DFT results

Within r2SCAN with HSE06 band edges, Zn vacancy in ZnPtF6 (R-3) (in the growth that favours it most) (remark: further charges may be stable) is found to have a defect formation energy with EF halfway between the VBM and CBM of 0.87 eV.